First-principles data

compound	space group	system	theory	remark	result
TiNBr3 adsorbed on N/Ti-terminated TiN(100)	-	-	rev-vdW-DF2	-	minimum bond length from adsorbed-species titanium to surface nitrogen 2.00 angstrom; nearest-neighbour distance from adsorbate Ti to surface Ti 2.77 angstrom; minimum bond length from adsorbed-species bromine to surface titanium 2.65 angstrom; minimum bond length from adsorbed-species nitrogen to surface titanium 1.83 angstrom; maximum Ti-Br bond length within the adsorbate 2.74 angstrom; d(Ti–N) in the adsorbate 1.76 angstrom
In2O3 with an amorphous structure	-	In atom (bonded to 5 O; 2.81 Å from the defect) at interstitial H (charge -1; as H on metal; nearest metals In at 1.9 Å, In at 2.0 Å, In at 2.8 Å, In at 2.8 Å and In at 3.3 Å)	HSE06 on r2SCAN geometries	such values missed their lab check, which had only other elements; a learned potential made the glass; usually not the lowest form at this charge; the sign means little, as η is near 1	¹¹⁵In NQCC (C_Q) -202 MHz
HfZrO4 (hafnium zirconium oxide)	P-1	silicon in an interstitial position (Si_{i}), an ordered alloy	G0W0@r2SCAN + r2SCAN relaxation energies	a lower state may be missing; the host's gap may be too narrow; not converged with the cell's size; not checked against measurements	transition level (0/2+) above E_v 4.43 eV
amorphous indium gallium zinc oxide with an atomic ratio of In:Ga:Zn = 2:1:2	-	Zn atom (bonded to 4 O; 3.55 Å from the defect) at an O vacancy (charge +2; the missing O was bonded to 2 In and 2 Zn; nearest metals Zn at 1.8 Å, In at 2.3 Å, Zn at 2.9 Å, In at 2.9 Å and Zn at 3.2 Å)	LAK on r2SCAN geometries	such values missed their lab check; a learned potential made the glass; the sign means little, as η is near 1	⁶⁷Zn NQCC (C_Q) -15.3 MHz